Computed values

amorphous In-Ga-Zn oxide (In:Ga:Zn = 2:1:1), O atom (bonded to 1 In, 1 Ga and 1 Zn; 2.82 Å from the defect) at interstitial H (charge +1; as a hydroxyl; nearest metals In at 2.6 Å, In at 2.8 Å, In at 2.8 Å, In at 3.0 Å and Ga at 3.1 Å) / r2SCAN meta-GGA (remark: not checked against measurements; a learned potential made the glass; without the cell's charged background, about 0.2 eV higher per unit of positive charge; with the core hole its sign may differ) / initial-state O 1s binding-energy shift (relative to its element's mean in the defect-free film) 0.42 eV / initial-state O 1s binding-energy shift (relative to the same atom without the defect) 0.03 eV
InGaZnO4 (amorphous, quench rate = 270 K/ps), O atom (neighbours Ga at 1.83 Å (which has 4 O), In at 2.10 Å (4 O), In at 2.19 Å (4 O); 2.53 Å from the defect) at interstitial H (charge -1; as H on metal; nearest metals Ga at 1.7 Å, In at 2.0 Å, In at 2.7 Å, Ga at 3.1 Å and Ga at 3.1 Å) / r2SCAN meta-GGA (remark: not checked against measurements; a learned potential made the glass; usually not the lowest form at this charge; without the cell's charged background, about 0.2 eV higher per unit of positive charge; with the core hole its sign may differ) / initial-state O 1s binding-energy shift (relative to its element's mean in the defect-free film) 0.04 eV / initial-state O 1s binding-energy shift (relative to the same atom without the defect) -0.44 eV
a-InGaZnO (In:Ga:Zn = 2:1:2), O atom (bonded to 1 In and 2 Ga; 2.62 Å from the defect) at interstitial H (charge -1; as H on metal; nearest metals Ga at 1.7 Å, Ga at 1.8 Å, In at 2.7 Å, Zn at 3.0 Å and Ga at 3.3 Å) / r2SCAN meta-GGA (remark: not checked against measurements; a learned potential made the glass; usually not the lowest form at this charge; without the cell's charged background, about 0.2 eV higher per unit of positive charge; with the core hole its sign may differ) / initial-state O 1s binding-energy shift (relative to its element's mean in the defect-free film) -0.62 eV / initial-state O 1s binding-energy shift (relative to the same atom without the defect) -0.13 eV
a-In-Ga-O (cation ratio In:Ga = 3:1), O atom (bonded to 1 In and 2 Ga; 3.07 Å from the defect) at interstitial H (charge -1; as a hydroxyl; nearest metals In at 2.6 Å, Ga at 2.6 Å, In at 2.8 Å, In at 2.8 Å and In at 3.1 Å) / r2SCAN meta-GGA (remark: not checked against measurements; a learned potential made the glass; it may ionize in a larger cell; metals trap two of the electrons, and in HSE06 such forms are almost never as stable as charge +1; includes a lasting rearrangement of the glass; without the cell's charged background, about 0.2 eV higher per unit of positive charge; with the core hole its sign may differ) / initial-state O 1s binding-energy shift (relative to its element's mean in the defect-free film) -0.19 eV / initial-state O 1s binding-energy shift (relative to the same atom without the defect) -0.01 eV
amorphous In-Ga-Zn oxide (In:Ga:Zn = 3:1:2), O atom (neighbours Ga at 1.81 Å (which has 4 O), Zn at 1.90 Å (5 O), In at 2.23 Å (6 O); 3.4 Å from the defect) at an O vacancy (charge 0; the missing O was bonded to 2 In and 1 Ga; nearest metals In at 1.7 Å, In at 2.3 Å, Ga at 2.4 Å, Ga at 3.1 Å and Zn at 3.5 Å) / r2SCAN meta-GGA (remark: not checked against measurements; a learned potential made the glass; it may ionize in a larger cell; with the core hole its sign may differ) / initial-state O 1s binding-energy shift (relative to its element's mean in the defect-free film) -0.62 eV / initial-state O 1s binding-energy shift (relative to the same atom without the defect) -0.34 eV
a-InGaZnO (In:Ga:Zn = 2:2:1), O atom (bonded to 2 In and 2 Ga; 3.57 Å from the defect) at interstitial H (charge +1; as a hydroxyl; nearest metals Ga at 2.4 Å, In at 2.6 Å, In at 2.7 Å, In at 3.0 Å and Ga at 3.3 Å) / r2SCAN meta-GGA (remark: not checked against measurements; a learned potential made the glass; includes a lasting rearrangement of the glass; without the cell's charged background, about 0.2 eV higher per unit of positive charge; with the core hole its sign may differ) / initial-state O 1s binding-energy shift (relative to its element's mean in the defect-free film) 0.13 eV / initial-state O 1s binding-energy shift (relative to the same atom without the defect) 0.04 eV
amorphous In-Zn oxide (In:Zn = 1:5), O atom (bonded to 4 Zn; 3.32 Å from the defect) at interstitial H (charge +1; as a hydroxyl; nearest metals Zn at 2.4 Å, In at 2.8 Å, Zn at 2.8 Å, Zn at 2.8 Å and In at 2.9 Å) / r2SCAN meta-GGA (remark: not checked against measurements; a learned potential made the glass; includes a lasting rearrangement of the glass; without the cell's charged background, about 0.2 eV higher per unit of positive charge; with the core hole its sign may differ) / initial-state O 1s binding-energy shift (relative to its element's mean in the defect-free film) 0.20 eV / initial-state O 1s binding-energy shift (relative to the same atom without the defect) 0.00 eV
amorphous Ga2O3, O atom (bonded to 3 Ga; to 4 Ga without the defect; 2.62 Å from the defect) at interstitial H (charge -1; as H on metal; nearest metals Ga at 1.6 Å, Ga at 2.3 Å, Ga at 2.6 Å, Ga at 2.7 Å and Ga at 3.1 Å) / r2SCAN meta-GGA (remark: not checked against measurements; a learned potential made the glass; usually not the lowest form at this charge; includes a lasting rearrangement of the glass; without the cell's charged background, about 0.2 eV higher per unit of positive charge; with the core hole its sign may differ) / initial-state O 1s binding-energy shift (relative to its element's mean in the defect-free film) 0.20 eV / initial-state O 1s binding-energy shift (relative to the same atom without the defect) -0.46 eV
a-InGaZnO (In:Ga:Zn = 4:1:1), O atom (bonded to 4 In; 2.86 Å from the defect) at an O vacancy (charge +2; the missing O was bonded to 3 In and 1 Zn; nearest metals Zn at 2.1 Å, In at 2.4 Å, In at 2.7 Å, In at 2.8 Å and Ga at 3.2 Å) / r2SCAN meta-GGA (remark: not checked against measurements; a learned potential made the glass; includes a lasting rearrangement of the glass; without the cell's charged background, about 0.2 eV higher per unit of positive charge; with the core hole its sign may differ) / initial-state O 1s binding-energy shift (relative to its element's mean in the defect-free film) -0.09 eV / initial-state O 1s binding-energy shift (relative to the same atom without the defect) 0.07 eV
amorphous-phase In2O3, O atom (bonded to 3 In; 2.82 Å from the defect) at an O vacancy (charge 0; the missing O was bonded to 3 In; nearest metals In at 1.5 Å, In at 2.0 Å, In at 2.3 Å, In at 3.4 Å and In at 3.6 Å) / r2SCAN meta-GGA (remark: not checked against measurements; a learned potential made the glass; it may ionize in a larger cell; with the core hole its sign may differ) / initial-state O 1s binding-energy shift (relative to its element's mean in the defect-free film) -0.07 eV / initial-state O 1s binding-energy shift (relative to the same atom without the defect) 0.18 eV
a-In-Ga-O (cation ratio In:Ga = 1:1), O atom (neighbours In at 2.17 Å (which has 5 O), In at 2.18 Å (4 O), In at 2.25 Å (6 O), In at 2.51 Å (6 O); 2.57 Å from the defect) at an O vacancy holding one H (charge +1; as H on metal; the missing O was bonded to 3 In; nearest metals In at 2.0 Å, In at 2.1 Å, In at 2.5 Å, Ga at 3.2 Å and In at 3.5 Å) / r2SCAN meta-GGA (remark: not checked against measurements; a learned potential made the glass; without the cell's charged background, about 0.2 eV higher per unit of positive charge; with the core hole its sign may differ) / initial-state O 1s binding-energy shift (relative to its element's mean in the defect-free film) 0.52 eV / initial-state O 1s binding-energy shift (relative to the same atom without the defect) 0.59 eV
a-InGaZnO (In:Ga:Zn = 1:2:1), O atom (neighbours Ga at 1.84 Å (which has 4 O), Ga at 1.86 Å (4 O), Zn at 1.89 Å (4 O); 2.48 Å from the defect) at an O vacancy (charge +2; the missing O was bonded to 3 Ga; nearest metals Ga at 2.5 Å, Ga at 2.7 Å, Ga at 3.3 Å, Zn at 3.3 Å and Zn at 3.4 Å) / r2SCAN meta-GGA (remark: not checked against measurements; a learned potential made the glass; includes a lasting rearrangement of the glass; without the cell's charged background, about 0.2 eV higher per unit of positive charge; with the core hole its sign may differ) / initial-state O 1s binding-energy shift (relative to its element's mean in the defect-free film) 0.49 eV / initial-state O 1s binding-energy shift (relative to the same atom without the defect) 0.65 eV
a-In-Ga-O (cation ratio In:Ga = 1:5), O atom (bonded to 2 In and 2 Ga; 3.06 Å from the defect) at an O vacancy (charge +2; the missing O was bonded to 2 In and 2 Ga; nearest metals Ga at 2.0 Å, In at 2.4 Å, In at 3.0 Å, Ga at 3.1 Å and In at 3.3 Å) / r2SCAN meta-GGA (remark: not checked against measurements; a learned potential made the glass; includes a lasting rearrangement of the glass; without the cell's charged background, about 0.2 eV higher per unit of positive charge; with the core hole its sign may differ) / initial-state O 1s binding-energy shift (relative to its element's mean in the defect-free film) 0.51 eV / initial-state O 1s binding-energy shift (relative to the same atom without the defect) 0.33 eV